| compound | space group | case | theory | remark | result |
|---|---|---|---|---|---|
| SnNiLa | P-62m, No. 189 | - | PBEsol | - | DOS within ~0.2 eV of E_F 0.349 states/eV per atom |
| CoMo | R-3m, No. 166 | - | N12 | not the ground state | DOS within ~0.2 eV of E_F 1.243 states/eV per atom; average Fermi velocity 4.210 10⁵ m/s; spin polarization near E_F -3.61 %; maximum site-projected spin moment 0.312 Bohr magnetons |
| AlZnCo2Cu2Ti2 | P-4m2, No. 115 | - | r2SCAN | - | DOS within ~0.2 eV of E_F 0.869 states/eV per atom; modulus of rigidity (Hill average) 64.11 GPa; E_Hill 171.0 GPa; elastic constant C11 284.1 GPa; elastic constant C12 78.77 GPa; elastic constant C13 150.8 GPa |
| PtCoRhTa | Pmmm, No. 47 | -0.5% uniaxial strain along [001] | PBEsol+SOC | - | DOS within ~0.2 eV of E_F 0.539 states/eV per atom; maximum site-projected spin moment 0.658 Bohr magnetons; maximum absolute m_orb over all atomic sites 0.018 Bohr magnetons |